UCs2O2Se2 (C2/m, No. 12) by r2SCAN+rVV10 -> calculated smallest direct band-gap energy Eg,dir 1.45 eV, calculated Eg^SOC 1.11 eV
MoTlHCl6 (P1, No. 1) by HSE06 -> calculated band gap Eg 1.57 eV
AgGa5Te8 (P-42m) by r2SCAN+rVV10 -> n(Ag 4d) per atom summed over filled states 9.9, mean energy of the filled silver 4d states measured from the valence band edge -3.98 eV, n(Ga 4s) per atom summed over filled states 1.2, mean energy of the filled gallium 4s states measured from the valence band edge -7.44 eV, n(Ga 4p) per atom summed over filled states 1.9, n(Te 5s) per atom summed over filled states 1.7
Sn3V4Nb2C3 (C2/c, No. 15) by r2SCAN -> average Bader volume of Nb 13.4 Å³, average Bader volume of V 10.0 Å³, average Bader volume of Sn 23.5 Å³, average Bader volume of C 11.7 Å³